Simulation summary

| crystal | symmetry | system | functional | remark | result |
|---|---|---|---|---|---|
| O9Pb3Ti2Zr | P4mm | (001) in-plane biaxial strain of +0.75% | SevenNet-l3i5 (machine-learned potential) | - | strain energy 0.430 meV per atom; mean in-plane stress σ_∥ (positive = tensile) 0.596 GPa |
| Cd2IP | R3m | (0001)-plane biaxial strain: -1.5%, cell clamped out of plane | PBE+D3 | - | strain energy 4.965 meV per atom; mean in-plane stress σ_∥ (positive = tensile) -1.639 GPa |
| CVW | Pmn21 | +0.8% axial strain in the [100] direction | MACE-MPA-0 (machine-learned potential) | - | strain energy 0.743 meV per atom; uniaxial stress (tension positive) 2.630 GPa |
| MoS3Se3W2 | Cm | (001) in-plane biaxial strain of +0.8% | optB88-vdW | - | strain energy 1.007 meV per atom; mean in-plane stress σ_∥ (positive = tensile) 0.959 GPa |
| A15 AuZr3 | - | (110) in-plane biaxial strain of +2% | PET-OMat-S (machine-learned potential) | - | strain energy 10.18 meV per atom; mean in-plane stress σ_∥ (positive = tensile) 3.785 GPa |
| Ba2FeVO6 | Pmm2 | -4.5% biaxial strain in the (100) plane, other dimensions held | DFT-PBEsol | doubtful | strain energy 36.63 meV per atom |
| MoSe4Te4W3 | Pm | +1.2% [001]/[010] shear strain | rVV10 | - | strain energy 0.168 meV per atom; shear stress σ_s 0.170 GPa |
| As2Ge2Te5 | P-3m1 | (0001) in-plane biaxial strain of +2.4% | rev-vdW-DF2 | - | strain energy 8.005 meV per atom; mean in-plane stress σ_∥ (positive = tensile) 1.829 GPa |
| Al2BiLaO6 | R32 | (0001) in-plane biaxial strain of -0.75% | PET-OMAD-S (machine-learned potential) | - | strain energy 1.733 meV per atom; mean in-plane stress σ_∥ (positive = tensile) -3.402 GPa |
| GeSi3 | P3m1 | -1.2% biaxial strain in the (0001) plane | CHGNet 0.3.0 (machine-learned potential) | - | strain energy 2.202 meV per atom; mean in-plane stress σ_∥ (positive = tensile) -1.622 GPa |
| In4SSe3 | - | two-dimensional structure, isotropic in-plane strain of +2.4% | DFT-PBE | - | strain energy 7.666 meV per atom; average in-plane stress (tensile positive) 1.403 N/m |
| As2MgNa2Zn | P-4m2 | (001) in-plane biaxial strain of +2% | DFT (LDA) | - | strain energy 4.529 meV per atom; mean in-plane stress σ_∥ (positive = tensile) 1.740 GPa |
| manganese chromite | F-43m | (001) in-plane biaxial strain of -2% | rigid-ion Morse (force field) | - | strain energy 4.992 meV per atom; mean in-plane stress σ_∥ (positive = tensile) -3.732 GPa |
| MgAgP | Pnma | -1.5% biaxial strain in the (001) plane | CHGNet 0.3.0+D3(BJ) (machine-learned potential) | - | strain energy 2.278 meV per atom; mean in-plane stress σ_∥ (positive = tensile) -1.503 GPa |
| In2N4ScY | P3m1 | (11-20) in-plane biaxial strain of +1.5% | DFT-PBEsol | - | strain energy 2.990 meV per atom; mean in-plane stress σ_∥ (positive = tensile) 2.278 GPa |
| GePbSSe | Pmc21 | (010) in-plane biaxial strain of -1.5% | LAK | doubtful: it relaxed to a cell whose proportions differ from the given one's by over 8% | strain energy 1.759 meV per atom; mean in-plane stress σ_∥ (positive = tensile) -0.666 GPa |
| FePtNi2 | Pmm2 | -1.5% biaxial strain in the (001) plane | SevenNet-0 (machine-learned potential) | - | strain energy 2.966 meV per atom; mean in-plane stress σ_∥ (positive = tensile) -2.711 GPa |
| Ag2In | Cm | (001) in-plane biaxial strain of -2.4% | MACE-MPA-0 (machine-learned potential) | - | strain energy 4.935 meV per atom; mean in-plane stress σ_∥ (positive = tensile) -1.736 GPa |
| K2BaSi4 | Ima2 | +2.4% uniaxial strain along [010] | DFT-PBE | - | strain energy 1.122 meV per atom; uniaxial stress (tension positive) 0.479 GPa |
| Hf2O8VZr | Cmmm | (001) in-plane biaxial strain of -1.2% | MACE-MPA-0 (machine-learned potential) | - | strain energy 3.228 meV per atom; mean in-plane stress σ_∥ (positive = tensile) -3.502 GPa |
| Ge3Sn | P-6m2 | (0001) in-plane biaxial strain of -2% | GFN1-xTB (tight binding) | - | strain energy 7.076 meV per atom; mean in-plane stress σ_∥ (positive = tensile) -2.118 GPa |
| NiRuSi2 | P21 | (100)-plane biaxial strain: +1.6%, cell clamped out of plane | DFT (LDA) | - | strain energy 9.628 meV per atom; mean in-plane stress σ_∥ (positive = tensile) 8.057 GPa |
| CaHMgN | I41md | (100) in-plane biaxial strain of +0.75% | PBE+D3(BJ) | - | strain energy 0.644 meV per atom; mean in-plane stress σ_∥ (positive = tensile) 1.171 GPa |
| Rb3NbO8 | I-42m | -0.5% biaxial strain in the (100) plane | MACE-MPA-0 (machine-learned potential) | - | strain energy 0.193 meV per atom; mean in-plane stress σ_∥ (positive = tensile) -0.361 GPa |
| CoNi3Si4Ti4 | Pm | (001) in-plane biaxial strain of -2% | MACE-MPA-0 (machine-learned potential) | - | strain energy 8.980 meV per atom; mean in-plane stress σ_∥ (positive = tensile) -5.596 GPa |
| WMoSe3Te | P3m1 | -2.25% uniaxial strain along [1-100], other dimensions held | DFT (LDA) | - | strain energy 6.866 meV per atom; uniaxial stress (tension positive) -4.646 GPa |
| PtS4Sn | P2/m | (100)-plane biaxial strain: +1%, cell clamped out of plane | PBE+D3(BJ) | - | strain energy 2.569 meV per atom; mean in-plane stress σ_∥ (positive = tensile) 2.008 GPa |
| hexagonal Bi2Ge2Te5 | P-3m1 | (0001) in-plane biaxial strain of -0.5% | r²SCAN+rVV10 | - | strain energy 0.444 meV per atom; mean in-plane stress σ_∥ (positive = tensile) -0.402 GPa |
| PbSSnTe | R3m | (11-20)-plane biaxial strain: +2.4%, cell clamped out of plane | PET-OMat-S (machine-learned potential) | - | strain energy 7.045 meV per atom; mean in-plane stress σ_∥ (positive = tensile) 1.454 GPa |
| O6SiSnZn2 | R3 | (0001) in-plane biaxial strain of +2.4% | MACE-MPA-0 (machine-learned potential) | - | strain energy 13.83 meV per atom; mean in-plane stress σ_∥ (positive = tensile) 8.375 GPa |
| tetradymite-type Sb2SeTe2 | R-3m | +3% axial strain along [11-20] at fixed cross-section | PBE+D3(BJ) | - | strain energy 6.671 meV per atom; uniaxial stress (tension positive) 2.367 GPa |
| Ge3O8Si | C2/m | +2.25% axial strain in the [100] direction | PET-OMat-S+D3(BJ) (machine-learned potential) | - | strain energy 2.762 meV per atom; uniaxial stress (tension positive) 4.603 GPa |